With rev-vdW-DF2, we obtain for an ordered monolayer of the phosphonic acid C11H25O3P (R-PO(OH)2 → RPO3H* + ½ H2, R = undecyl) on bare Ru(0001) (4.54 molecules per nm², 2 per cell) a number of tail bonds in the gauche conformation of 0 per cell, an average number of bonds to the surface of 3 per molecule and an average O–Ru bond length (molecule–surface) of 2.23 Å.
Calculations on Ce-substituted Pbca HfO₂ (antipolar orthorhombic), Ce/(all cations) = 9.38% (zero pressure, one Hf₂₉Ce₃O₆₄ SQS) with DFT-r2SCAN yield a pseudocubic lattice parameter, shortest axis of 5.053 Å, a pseudocubic lattice parameter bpc, with apc ≤ bpc ≤ cpc of 5.107 Å and a long-axis lattice parameter of the pseudocubic cell of 5.257 Å.
Calculations on V_O in a-InGaZnO₄ (structure 1, 168 atoms per cell) with HSE06 (relaxed in HSE06) + transition-state theory with r²SCAN prefactors (remark: a learned potential made the glass; not checked against measurements; the highest saddle's energy is only estimated) yield a defect diffusivity at 100 °C in charge state +2, as log10(D in cm²/s) of -22.9, a defect diffusivity at 200 °C in charge state +2, as log10(D in cm²/s) of -18.3, a defect diffusivity at 300 °C in charge state +2, as log10(D in cm²/s) of -15.3 and a defect diffusivity at 400 °C in charge state +2, as log10(D in cm²/s) of -13.3.
Calculations on Sn-for-Se substitution in a freestanding 1T-phase PtSe₂ monolayer with dielectric-dependent range-separated hybrid r²SCAN (remark: a charge is only barely stable) yield a stable charge state at midgap Fermi level of 0.00 e, a highest accessible stable charge state q of 1 e and a lowest accessible stable charge state q of -2 e.
Calculations on a Cl atom (bonded to 3 Mo of the surface) of the adsorbed product of the step SiCl4 → SiCl3* + Cl* on pristine Mo(110) (adsorbed at a surface density of 0.89 × 10¹⁴ per cm²) with r²SCAN ΔSCF on r²SCAN+rVV10 geometries (remark: its lab check passed, but had no case like this; the product may have lower forms) yield a Cl 2p3/2 binding energy (referenced to the Fermi level, calibrated to one measured line) of 199.39 eV.
Calculations on a vacuum-separated HfO₂ (011) slab containing 8 cation layers and constructed from the monoclinic structure (space group P21/c) (bare slab, in-plane cell relaxed, areas from the unrelaxed cell) with r²SCAN+rVV10 (remark: not checked against measurements) yield an ECoN in cation layer 1 from the surface (mean of both sides) of 5.3, an ECoN in cation layer 2 from the surface (mean of both sides) of 6.4, an ECoN in cation layer 3 from the surface (mean of both sides) of 6.8 and an ECoN in cation layer 4 from the surface (mean of both sides) of 6.8.
With HSE06 on r²SCAN+rVV10 geometries, we obtain for Sr-doped polar orthorhombic HfO₂ (Pca2₁) with Sr on 3.12% of cation sites and charge-compensating vacancies on 1.56% of O sites (film constrained in plane to the (111) net of the polar phase, biaxially strained by 0%, own lowest-energy orientation, alloy modeled by one Hf₃₁SrO₆₃ SQS) (remark: not checked against measurements) a HOMO energy relative to the polar Pca2_1 film, anion-aligned of 0.00 eV and a conduction band minimum relative to that of the polar Pca21 film (aligned at the anions) of 0.00 eV.
Calculations on the aqueous conversion of [Ce(HO2)2(OH)(H2O)4] (roughly square antiprismatic, doublet, ligand bound by 2 O and 1 OH, protonated at O and coordinated O) to [Ce(HO2)2(OH)(H2O)] (trigonal prismatic, doublet, ligand bound by 2 O and 2 OH, protonated at coordinated O ×2) (balanced by liquid water; ligand, in any protonation state: peroxide) with r²SCAN-D4/SMD//B3LYP-D4 with no outer waters (remark: not checked against measurements; Ce's f orbital was held fixed, which can move it by several kJ/mol) yield a standard Gibbs energy change (ΔG°, 25 °C) of -7.4 kJ/mol.